Simulation summary

transition-state theory on r2SCAN+rVV10 predicts that bis(cyclopentadienyl)ruthenium adsorbed on a full inhibitor layer of butanal (bound by butanal → C4H7O* + ½ H2; 3.8 per nm²), less one molecule per cell, on clean ruthenium (0001) surface (10 Pa gas pressure, 1.57 nm² cell) (remark: not checked against measurements; with estimated vibrations) has a log10 of the equilibrium fractional coverage by the intact molecule, ignoring reactions (250 °C) of -4.6.
transition-state theory on HSE06-D3(BJ)//r2SCAN+rVV10 predicts that bis(ethylbenzene)molybdenum adsorbed on a full inhibitor layer of ethanol (bound by EtOH + OH* → C2H5O* + H2O; 5.4 per nm²), less one molecule per cell, on a-Al$_2$O$_3$ slab with 7.2 surface OH per nm² (10 Pa gas pressure, 1.11 nm² cell) (remark: not checked against measurements; crowded by its periodic images; one patch of a glass that a learned potential made; the slab has a lower form; with estimated vibrations) has a log10 of the equilibrium fractional coverage by the intact molecule, ignoring reactions (250 °C) of -5.8.
transition-state theory on ωB97M-V//r2SCAN+rVV10 gives thiophene adsorbed on methyl-functionalized amorphous SiO$_2$ (model of SiOCH) with 2.8 Si-CH$_3$/nm² and 1.4 OH/nm² (10 Pa gas pressure, 1.45 nm² cell) (remark: not checked against measurements; one patch of a glass that a learned potential made; the slab may have a lower form) a log10 of the equilibrium fractional coverage by the intact molecule, ignoring reactions (250 °C) of -6.5.
transition-state theory on optB88-vdW//r2SCAN+rVV10 predicts that bis(cyclopentadienyl)dimethylhafnium adsorbed on a full inhibitor layer of 3-hexyne (bound by hexyne → C6H9* + ½ H2; 3.4 per nm²) on clean tungsten (110) surface (10 Pa gas pressure, 1.48 nm² cell) (remark: not checked against measurements; with estimated vibrations) has a log10 of the equilibrium fractional coverage by the intact molecule, ignoring reactions (250 °C) of -7.5.
transition-state theory on r2SCAN+rVV10 gives tetrakis(dimethylamido)hafnium adsorbed on a full inhibitor layer of diethyl sulfide (bound by Et2S → C4H9S* + ½ H2; 2.7 per nm²), less one molecule per cell, on clean copper (111) surface (10 Pa gas pressure, 1.48 nm² cell) (remark: not checked against measurements; with estimated vibrations) a log10 of the equilibrium fractional coverage by the intact molecule, ignoring reactions (250 °C) of -6.1.
transition-state theory on rev-vdW-DF2//r2SCAN+rVV10 predicts that (dimethylamino)trimethylsilane adsorbed on Cl-capped silicon (100)-(2×1) surface, one Cl on each atom of the dimers (10 Pa gas pressure, 1.18 nm² cell) (remark: not checked against measurements) has a log10 of the equilibrium fractional coverage by the intact molecule, ignoring reactions (250 °C) of -9.4.
transition-state theory on r2SCAN+rVV10 predicts that MoF6 adsorbed on a full inhibitor layer of ethanol (bound by EtOH → C2H5O* + ½ H2; 6.7 per nm²), less one molecule per cell, on pristine TiN(100) (10 Pa gas pressure, 1.78 nm² cell) (remark: not checked against measurements; with estimated vibrations) has a log10 of the equilibrium fractional coverage by the intact molecule, ignoring reactions (400 °C) of 0.0.
transition-state theory on rev-vdW-DF2//r2SCAN+rVV10 gives (1,3-cyclohexadiene)(p-cymene)ruthenium adsorbed on a-WO$_3$ with 4.1 OH/nm² (W native oxide model) (10 Pa gas pressure, 1.46 nm² cell) (remark: not checked against measurements; an electron probably moves on adsorption; one patch of a glass that a learned potential made; the adsorbed molecule is an ion) a log10 of the equilibrium fractional coverage by the intact molecule, ignoring reactions (250 °C) of -5.9.